Computed values

Task: estimate the HSE06 on r2SCAN geometries result for an O atom (bonded to 2 In and 1 Ga; 3.16 Å from the defect) at an O vacancy (charge +2; the missing O was bonded to 3 In and 1 Ga; nearest metals In at 2.0 Å, Ga at 2.2 Å, In at 2.4 Å, In at 2.8 Å and Zn at 3.5 Å) in a-InGaZnO4 at a low density of 4.75 g/cm³ (remark: such values missed their lab check; a learned potential made the glass).
Answer: NQCC C_Q for ¹⁷O 4.72 MHz